{"formula": "interstitial hydrogen near the interface between SiO2 and Si(001)", "case": "on the a-SiO2 side, 0.4 Å from interface 1, bonds: 1 O at charge +1, 1 Si at charge -1", "xc": "DFT-r2SCAN", "remark": "one site in one model; shallow levels aren't counted; its rebonding leaves an atom further out short of a bond", "charge state of lowest formation energy with EF at the silicon valence band edge [e]": 1, "stable charge state at the Si CBM [e]": -1}
{"formula": "interstitial hydrogen near the interface between Si3N4 and Si(111)", "case": "on the a-Si3N4 side, 0.1 Å from interface 2, bonds: 1 N at charge +1, 1 Si at charge -1", "xc": "HISS", "remark": "one site in one model; shallow levels aren't counted", "charge state of lowest formation energy with EF at the silicon valence band edge [e]": 1, "stable charge state at the Si CBM [e]": -1}